Simulation summary

crystal  symmetry  functional  result
Y2Mg4C3Se  P63/mmc  r²SCAN  density 4.03 g/cm³; decomposition energy ΔEd (compound minus competing phases) 90 meV/atom; cohesive energy (E_coh) 4.53 eV atom⁻¹
orthorhombic YRu₃P₄  Cmcm  r²SCAN+rVV10  density 6.87 g/cm³; decomposition energy ΔEd (compound minus competing phases) 355 meV/atom; cohesive energy (E_coh) 5.45 eV atom⁻¹; DOS at the Fermi level 0.36 per eV per atom
hexagonal Zr₂AlN  P6₃/mmc  HSE  formation energy from the elements -1.20 eV atom⁻¹
monoclinic Pd₂HfO₆  Pc  r²SCAN  formation energy from the elements -1.52 eV atom⁻¹
LiSrCuSnSe4  I-4  r²SCAN+rVV10  bulk modulus B0 41 GPa
Cu2ScO4  C2/c  r²SCAN+U  calculated bandgap 0.83 eV
tetragonal Zn₂BeWN₄  I4̄  r²SCAN  magnetization M 0.00 Bohr magnetons per atom
monoclinic Sc₂TiO₅  C2/m  r²SCAN  calculated bandgap 2.84 eV